La₂Te₃MoO₁₂ [Pnma, orthorhombic], point defect Bi_Te (6-fold site), substitution level 1/12; r2SCAN meta-GGA; total magnetic moment per cell 1 μB; largest local magnetic moment (spin contribution) 0.316 μB
Mg2NiAl3 [P63/mmc], neutral Mg vacancy, 36-atom cell; BEEF-vdW; density of states within about 0.4 eV of the Fermi energy 0.341 states/eV per atom
Ga₂ZnRhSc₄ [R3̄m, rhombohedral], point defect V_Ga⁰, 32-atom host supercell; r2SCAN meta-GGA; density of states within about 0.4 eV of the Fermi energy 0.555 states/eV per atom
Ga₅PtRh₄ [P4/mmm, tetragonal], point defect Cᵢ⁰, relative to the pure elements, supercell of 40 atoms; DFT (PBEsol); defect formation enthalpy ΔHf 3.12 eV